DFT results

trigonal Mo2ReS4Se2 in P3m1 by DFT-PBEsol -> density of states within about 0.2 eV of the Fermi level 0.284 states/eV per atom
cubic GeSiV6 in Pm-3, at 6 GPa by optB88-vdW -> density of states within about 0.2 eV of the Fermi level 1.496 states/eV per atom
tetragonal PbTe2 in I4/mcm by r2SCAN-L -> density of states within about 0.2 eV of the Fermi level 0.065 states/eV per atom
FeCo3Pd3 in Imm2, at 12 GPa by DFT (LDA) -> density of states within about 0.2 eV of the Fermi level 0.835 states/eV per atom, spin polarisation near the Fermi level -60.53 %, largest spin moment on one atom 2.758 μB
tetragonal CoNi6Zr in P4/mmm by DFT-PBEsol -> density of states within about 0.2 eV of the Fermi level 1.228 states/eV per atom, spin polarisation near the Fermi level -70.12 %, shear modulus (Hill average) 84.70 GPa, Young's modulus (Hill average) 223.3 GPa, elastic constant C11 321.8 GPa, elastic constant C12 117.6 GPa
cubic Mo3Sb in Pm-3n by AM05 -> density of states within about 0.2 eV of the Fermi level 0.699 states/eV per atom
tetragonal AlY2Zn in P4/mmm by MS1 -> density of states within about 0.2 eV of the Fermi level 0.521 states/eV per atom, mean Fermi velocity 4.000 10⁵ m/s
tetragonal Ag4Mg5Tl in P4/mmm, cell parameters taken from Ag4Mg5Al by DFT-PBEsol -> density of states within about 0.2 eV of the Fermi level 0.278 states/eV per atom